We ran ωB97M-V//r²SCAN+rVV10 on AlMe2(OiPr) adsorbed on fluorinated monoclinic HfO2(001), with 7.6 bridging F per nm² (coverage 0.95 per nm², intact) (remark: not checked against measurements; one of several forms of this termination; counts from the monomer, though the vapour can be largely dimers; the surface is metastable, as it has a lower form) and found that its adsorption energy E_ads (negative = exothermic) is -3.03 eV.